Crystal; System; Functional; Remark; Result
2H-MoS₂:Nb (P63/mmc, 12.5% Mo-site substitution, [Nb] = 2.3×10²¹ cm⁻³); ordered uncharged dopants in a bulk layered crystal, r2SCAN+rVV10-optimized lattice of the undoped material, spin-orbit effects ignored; r2SCAN on r2SCAN+rVV10 geometries; the same calculation in HSE06 missed its lab check; "computed band gap change of the undoped host at the same hole concentration in a jellium background 0.022 eV; optical effective mass for the same hole doping modelled by a uniform neutralising background instead of dopants 0.977 m0; ħω_p (unscreened, undoped host with jellium background, equal hole density) 1.80 eV"
heavily doped Ge (Fd-3m) with Sb substituting for 1.85% of the host atoms (8.1×10²⁰ cm⁻³); periodic dopants in charge state q = 0, undoped lattice parameters from r2SCAN, w/o SOC, CB edge taken as Ec(L); DFT (r2SCAN); "the same calculation in HSE06 missed its lab check; the band edge that is followed isn't the host's outermost in this method"; computed ΔEg (undoped host, same electron density, jellium background) -0.008 eV